Task: estimate the hybrid DFT (HSE06) result for Nb_Si in an amorphous-SiO2 stack between Mo(110) electrodes carrying 1.8×10¹⁴ additional O per cm² (2.6 Å from the electrode's outer plane at interface 1, at a site bonded to 4 O, 8.9×10¹³ per cm²) (remark: one site in one model; includes a wider rearrangement of the stack; only its sign was checked against measurements).
Answer: electron barrier shift (positive for an increase in effective work function) 0.19 eV